PBEsol gives wz-GaN:Zn,Hf with 12.5% Zn and 12.5% Hf as percentages of all cation sites (zero pressure, one Ga36Zn6Hf6N48 SQS) (remark: not checked against measurements) a static dielectric constant perpendicular to c at fixed strain of 11.11 and a κ_33 (static, fixed strain) of 13.99.

r2SCAN+rVV10 gives wurtzite AlN with Zn on 16.7% of the cation sites and Ti on 16.7% of the cation sites ((0001) film at +1% biaxial strain, one quasi-random Al32Zn8Ti8N48 cell) (remark: not checked against measurements) a static dielectric constant perpendicular to c at fixed strain of 10.09 and a κ_33 (static, fixed strain) of 12.82.